Calculated properties

BaMg2P4SrZn2 (No. 11) | HSE06 hybrid DFT (remark: with a line 82% as strong at 350 cm⁻¹) | position of the strongest IR peak (HSE06) 303 1/cm
Ni2O5Sr3 (No. 71) | HSE06 hybrid DFT (remark: with a line 87% as strong at 483 cm⁻¹) | position of the strongest IR peak (HSE06) 538 1/cm
SnS (tin monosulfide) (No. 62) | HSE06+D3 (remark: with a line 89% as strong at 186 cm⁻¹) | position of the strongest IR peak (HSE06) 161 1/cm
AgAlP2S3Se3 (No. 147) | HSE06+D3 (remark: relaxed again to a c axis 14% shorter than its try's, with a line 90% as strong at 287 cm⁻¹) | position of the strongest IR peak (HSE06) 567 1/cm